DFT results

Q: What does DFT (PBEsol) give for P substituting for Te in Sc2TeSe [R3m] (1 in 7)?
A: The energy of substitution is -0.12 eV.

Q: What does r²SCAN+SOC give for the (100) facet of ordered Ta0.125Nb0.875 [I4/mmm, no. 139] (9.2 Å slab) (remark: doubtful: it includes the strain energy of another functional's geometry)?
A: The γ_surf is 2.26 J/m^2.

Task: estimate the DFT-LDA result for the (100) facet of SrPdSb [I4_1md, no. 109] (4.5 Å slab) (remark: doubtful: it includes the strain energy of another functional's geometry).
Answer: γ_surf 0.88 J/m^2

Q: What does r2SCAN meta-GGA give for a Sn-for-Ta substitution (Sn_Ta) in ordered K0.5Na0.5TaO3 [Amm2, no. 38] (1 out of 6) (remark: doubtful)?
A: The cell spin magnetic moment is 0.500 μ_B and the highest spin moment of any atom is 0.044 μ_B.

Q: What does MACE-MPA-0 (machine-learned potential) give for a Mg-for-In substitution (Mg_In) (site 3 of 3) in ordered In0.5Al0.5P [Pm, no. 6] (1 out of 6)?
A: The energy of substitution is -0.56 eV.

Q: What does DFT (PBEsol) give for a neutral Pt monovacancy (V_Pt) in ZrPtIn [F-43m, no. 216] (vs. pure elements, 24 atoms/cell)?
A: The formation energy is 3.02 eV.

Q: What does HSE06 hybrid DFT give for a neutral Cu monovacancy (V_Cu) in Au2CuZn4 [R-3m, no. 166] (28-atom supercell) (remark: doubtful)?
A: The mean density of states in a window of roughly ±0.4 eV centred on E_F is 0.216 states/eV per atom.

Q: What does DFT (PBEsol) give for MgLuAlO4 [R3m, no. 160]?
A: The Hill shear modulus is 73.60 GPa, the Young's modulus (Voigt–Reuss–Hill average) is 191.8 GPa, the c11 is 252.0 GPa, the c12 is 116.3 GPa and the c13 is 116.0 GPa.

Q: What does PET-MAD-S 1.6 (machine-learned potential) give for In substituting for Au in BaAuZn2Ge [I4mm] (1 in 5)?
A: The energy of substitution is 0.52 eV.

Q: What does r²SCAN+SOC give for the (100) surface of TaPd [P4/nmm] (9.8 Å film)?
A: The γ_surf is 2.72 J/m^2.

Q: What does r2SCAN meta-GGA give for HfPtNiZn [I-4m2, no. 119]?
A: The mean density of states in a window of roughly ±0.4 eV centred on E_F is 0.440 states/eV per atom.

Q: What does DFT-LDA give for a 2D sheet of ordered PtS0.75Se0.75Te0.5 [Cm, no. 8] (thickness 1 layer) (remark: doubtful: it includes the strain energy of another functional's geometry)?
A: The E_form is -0.36 eV/atom.

Task: estimate the r²SCAN+D3(BJ)-ATM result for a Re-for-Si substitution (Re_Si) (4-fold site) in BaSi4O9 [P-6c2, no. 188] (1 out of 8).
Answer: energy of substitution 6.92 eV

Q: What does SOGGA give for a neutral Al-on-Ti antisite (Al_Ti) in TiMo5PtAl [Pmm2, no. 25] (vs. pure elements, 32 atoms/cell) (remark: doubtful: it includes the strain energy of another functional's geometry)?
A: The formation energy is 0.61 eV.

Experiment gives ZrS2 (phase not stated) a band gap of 1.68 eV (single crystal, 298 K, indirect, E perpendicular to c, optical transmission).
Q: What does DFT-LDA give for ZrS2 [P6_3mc, no. 186]?
A: The theoretical largest energy gap near the Fermi level is 0.864 eV and the theoretical energy separation between the highest filled and lowest empty states is 0.864 eV.

Task: estimate the r2SCAN meta-GGA result for a neutral vanadium-on-Si antisite in Sr3VSi2O8 [P-3m1, no. 164] (42-atom supercell).
Answer: cell spin magnetic moment 10 μ_B and highest spin moment of any atom 2.198 μ_B

Experiment gives bulk HfS2 (P-3m1) a band gap of 1.9 eV.
Q: What does HSE06 hybrid DFT give for the (001) surface of HfS2 [Fd-3m] (10.2 Å film)?
A: The theoretical band-gap energy is 1.67 eV.

Q: What does DFT-LDA give for a Br-for-S substitution (Br_S) (next to 3 Nb) in NbPtS4 [P-3m1, no. 164] (1 out of 16)?
A: The mean density of states in a window of roughly ±0.4 eV centred on E_F is 0.343 states/eV per atom.

Q: What does DFT (PBEsol) give for the (110) facet of In2MnZr2Se6 [C2/m, no. 12] (10.9 Å slab)?
A: The electron affinity χ is 4.50 eV.

Q: What does r2SCAN meta-GGA give for a neutral Ti-on-Ta antisite (Ti_Ta) in Ti2Ta3Ge3 [P6_3/mcm, no. 193] (vs. pure elements, 32 atoms/cell) (remark: doubtful: the cells may differ in a second way, such as a distortion that only some of them made, so their differences needn't come from the stated change)?
A: The formation energy is -0.92 eV.

Q: What does HSE06 hybrid DFT give for Pd substituting for Rh in Mg2RhSn [P63/mmc] (1 in 8)?
A: The mean density of states in a window of roughly ±0.4 eV centred on E_F is 0.280 states/eV per atom.

Q: What does r2SCAN meta-GGA give for O substituting for F in HfTiF6 [Fm-3m] (1 in 24)?
A: The spin polarization around the Fermi energy is 99.51 % and the cell spin magnetic moment is 7 μ_B.

Q: What does BLYP give for Au2SnBi [P-6m2, no. 187]?
A: The mean density of states in a window of roughly ±0.2 eV centred on E_F is 0.457 states/eV per atom.

Task: estimate the PET-OMAD-S (machine-learned potential) result for Ti5NbNi6Ag3 [Cmmm, no. 65] (middle dopant pair).
Answer: E(pair) − E(isolated defects) 0.013 eV